We ran HSE06 ΔSCF on r2SCAN geometries on an O atom (neighbours Ga at 1.87 Å (which has 3 O), Zn at 2.04 Å (4 O), In at 2.18 Å (5 O), In at 2.29 Å (6 O); 3.25 Å from the defect) at an O vacancy (charge 0; the missing O was bonded to 1 In and 2 Ga; nearest metals Ga at 1.7 Å, In at 2.0 Å, Ga at 2.1 Å, Ga at 3.0 Å and Zn at 3.3 Å) in a-InGaZnO$_4$ obtained at a quenching rate of 270 K ps⁻¹ (remark: not checked against measurements; a learned potential made the glass) and found that its core-level O 1s binding-energy shift (relative to its element's mean in the defect-free film) is -0.53 eV. We ran HSE06 ΔSCF on r2SCAN geometries on an O atom (of a hydroxyl; neighbours Zn at 1.91 Å (which has 4 O), Zn at 2.00 Å (3 O); H at 0.979 Å; 0.98 Å from the defect) at interstitial H (charge -1; as a hydroxyl; nearest metals Zn at 2.5 Å, Zn at 2.6 Å, In at 2.6 Å, In at 2.8 Å and Ga at 2.8 Å) in In-Ga-Zn oxide (amorphous, 2:1:1 metal atomic ratio) (remark: a learned potential made the glass; metals trap two of the electrons, and in HSE06 such forms are almost never as stable as charge +1; includes a lasting rearrangement of the glass; without the cell's charged background, about 0.2 eV higher per unit of positive charge) and found that its core-level O 1s binding-energy shift (relative to its element's mean in the defect-free film) is 0.07 eV. We ran RPBE ΔSCF on r2SCAN+rVV10 geometries on an O atom (bonded to O, and to Ru of the surface; one of 2 alike) of intact adsorbed O3 on Ru(0001) with 1 ML of H in fcc sites (0.99 nm⁻² coverage) (remark: not checked against measurements; at best metastable, as a reacted form is lower; a bond of the surface opens) and found that its core-level O 1s binding-energy shift (relative to O bonded to O in gaseous O3, after adding the adsorbate-free surface's work function) is -6.30 eV. When an O atom (in C2F3O2; bonded to C, and to Ti of the surface; one of 2 alike) of reacted CF3COOH (split into C2F3O2 (on Ti) and H (on N)) on bare, unpassivated (100) TiN (0.86 nm⁻² coverage) is calculated with r2SCAN ΔSCF on r2SCAN+rVV10 geometries (remark: not checked against measurements; other products may be lower), the core-level O 1s binding-energy shift (relative to O bonded to C in gaseous CF3COOH, after adding the adsorbate-free surface's work function) is -4.44 eV, the initial-state part of the O 1s shift (relative to O bonded to C in gaseous CF3COOH, after adding the adsorbate-free surface's work function) is -0.98 eV and the final-state (screening) part of the O 1s shift (relative to O bonded to C in gaseous CF3COOH, after adding the adsorbate-free surface's work function) is -3.46 eV. When an O atom (in C7H9O2Si; bonded to H and Si; accepting an H bond from O) of the adsorbed product of the step O-SiPh(OMe)2* + H2O → O-SiPh(OH)(OMe)* + MeOH (earlier: SiPh(OMe)3 binds at O-H and loses OMe as MeOH) on amorphous SiO2 with 4.1 OH per nm² (coverage 0.69 per nm²) is calculated with r2SCAN ΔSCF on r2SCAN+rVV10 geometries (remark: not checked against measurements; one small patch, and a learned potential made the glass; the surface is metastable, as it has a lower form; the product may have lower forms), the core-level O 1s binding-energy shift (relative to O bonded to 2 H in gaseous H2O) is -0.80 eV, the initial-state part of the O 1s shift (relative to O bonded to 2 H in gaseous H2O) is 1.20 eV and the final-state (screening) part of the O 1s shift (relative to O bonded to 2 H in gaseous H2O) is -2.00 eV. We ran r2SCAN ΔSCF on HSE06 geometries on an O atom (bonded to 4 Hf at 2.08 to 2.31 Å; 2.8 Å into the amorphous HfO2 from the interface) in a stack of HfO$_2$ on GaAs(001) with Ga termination (remark: atoms' shifts narrowly missed their lab check; one small model of the interface) and found that its core-level O 1s binding-energy shift (relative to the mean line inside the amorphous HfO2) is 0.17 eV. We ran r2SCAN ΔSCF on r2SCAN+rVV10 geometries on an O atom (in ClMoO2; bonded to Mo) of reacted MoO2Cl2 (split into ClMoO2 (on O and Y) and Cl (on Y)) on clean Y$_2$O$_3$(111) (bixbyite, space group Ia-3) (0.52 nm⁻² coverage) (remark: not checked against measurements; other products may be lower) and found that its core-level O 1s binding-energy shift (relative to O bonded to Mo in gaseous MoO2Cl2) is -2.88 eV, its initial-state part of the O 1s shift (relative to O bonded to Mo in gaseous MoO2Cl2) is -1.49 eV and its final-state (screening) part of the O 1s shift (relative to O bonded to Mo in gaseous MoO2Cl2) is -1.39 eV. We ran r2SCAN ΔSCF on an O atom (bonded to 1 H at 0.97 Å, 1 Ti at 2.05 Å and 1 Hf at 2.06 Å; bonded to the added H; 2.0 Å into the monoclinic HfO2(010) from the electrode's outer plane) at interstitial H (2.2 Å into the monoclinic HfO2(010) from the electrode's outer plane) in a stack of TiN(001)/m-HfO$_2$(010)/TiN(001) (+3.7 O/nm²) (remark: atoms' shifts narrowly missed their lab check; one small model of the interface; the shift's zero is unsure by a few tenths of an eV) and found that its core-level O 1s binding-energy shift (relative to the mean line 3 to 5.5 Å from the metal in the monoclinic HfO2(010) without the defect) is 1.06 eV. When the O atom (of those within 4 Å) whose 1s level changes most at an O vacancy (charge +2) in In-Ga-Zn oxide (amorphous, 1:4:1 metal atomic ratio) is calculated with r2SCAN ΔSCF (remark: not checked against measurements; a learned potential made the glass; without the cell's charged background, about 0.2 eV higher per unit of positive charge; some sites include a lasting rearrangement of the glass), the core-level O 1s binding-energy shift (relative to its element's mean in the defect-free film, mean over 8 sites) is 0.30 eV, the core-level O 1s binding-energy shift (relative to its element's mean in the defect-free film, lowest of 8 sites) is -0.64 eV and the core-level O 1s binding-energy shift (relative to its element's mean in the defect-free film, highest of 8 sites) is 1.24 eV. When an O atom (bonded to 1 Si at 1.66 Å and 1 Al at 1.71 Å with an angle of 145°; 1.2 Å into the amorphous Al2SiO5 from the interface at the N face (000-1) of GaN) in a stack of Al$_2$SiO$_5$ on (0001)-oriented GaN is calculated with r2SCAN ΔSCF on HSE06 geometries (remark: atoms' shifts narrowly missed their lab check; one small model of the interface), the core-level O 1s binding-energy shift (relative to the mean line inside the amorphous Al2SiO5) is -0.81 eV. We ran PBEsol ΔSCF on HSE06 geometries on an O atom (bonded to 2 Ga at 1.77 to 1.79 Å with an angle of 118°; 0.8 Å into the β-Ga2O3 from the interface) in a stack of a-SiO$_2$ on (010)-oriented β-Ga$_2$O$_3$ (remark: atoms' shifts narrowly missed their lab check; one small model of the interface) and found that its core-level O 1s binding-energy shift (relative to the mean line inside the β-Ga2O3) is -1.18 eV, its initial-state part of the O 1s shift (relative to the mean line inside the β-Ga2O3) is -1.31 eV and its final-state (screening) part of the O 1s shift (relative to the mean line inside the β-Ga2O3) is 0.13 eV. We ran HSE06 ΔSCF on r2SCAN geometries on an O atom (of a hydroxyl; neighbours Zn at 2.01 Å (which has 4 O), In at 2.15 Å (5 O), In at 2.23 Å (7 O); H at 0.997 Å; 1.0 Å from the defect) at interstitial H (charge -1; as a hydroxyl; nearest metals Zn at 2.4 Å, Zn at 2.5 Å, In at 2.5 Å, In at 2.6 Å and In at 2.7 Å) in a-InZnO (In:Zn = 1:1) (remark: a learned potential made the glass; it may ionize in a larger cell; metals trap two of the electrons, and in HSE06 such forms are almost never as stable as charge +1; includes a lasting rearrangement of the glass; without the cell's charged background, about 0.2 eV higher per unit of positive charge) and found that its core-level O 1s binding-energy shift (relative to its element's mean in the defect-free film) is 1.24 eV. When the v$_{\mathrm{Ti}}$ defect in rutile (titanium(IV) oxide) (charge -4, atom: O with 2 Ti at 1.80 to 1.81 Å, 2.1 Å from the defect) is calculated with r2SCAN ΔSCF (remark: such values missed their lab check), the core-level O 1s binding-energy shift (relative to the perfect crystal) is -0.45 eV, the initial-state part of the O 1s shift (relative to the perfect crystal) is -0.36 eV and the final-state (screening) part of the O 1s shift (relative to the perfect crystal) is -0.09 eV. When an O atom (bonded to 2 Si at 1.59 to 1.60 Å with an angle of 147°; 5.8 Å into the amorphous SiO2 from the interface) in a stack of nitrided SiO2 on Si0.75Ge0.25(110) strained to Si is calculated with PBEsol ΔSCF on HSE06 geometries (remark: atoms' shifts narrowly missed their lab check; one small model of the interface), the core-level O 1s binding-energy shift (relative to the mean line inside the amorphous SiO2) is -0.05 eV, the initial-state part of the O 1s shift (relative to the mean line inside the amorphous SiO2) is -0.24 eV and the final-state (screening) part of the O 1s shift (relative to the mean line inside the amorphous SiO2) is 0.19 eV. When the O$_{\mathrm{C}}$-O$_{\mathrm{C}}$ associate in diamond (carbon) (charge +2, atom: O with 3 C at 1.53 Å, part of the defect) is calculated with HSE06 ΔSCF on r2SCAN geometries (remark: such values missed their lab check), the core-level O 1s binding-energy shift (relative to interstitial O at charge 0) is 4.16 eV. We ran LAK ΔSCF on r2SCAN geometries on an O atom (neighbours Ga at 1.87 Å (which has 5 O), In at 2.08 Å (6 O), In at 2.14 Å (5 O); 2.56 Å from the defect) at an O vacancy (charge 0; the missing O was bonded to 3 In and 1 Zn; nearest metals In at 1.7 Å, In at 2.1 Å, Zn at 2.3 Å, In at 2.4 Å and Zn at 3.3 Å) in In-Ga-Zn oxide (amorphous, 4:1:1 metal atomic ratio) (remark: not checked against measurements; a learned potential made the glass; it may ionize in a larger cell) and found that its core-level O 1s binding-energy shift (relative to its element's mean in the defect-free film) is 0.27 eV.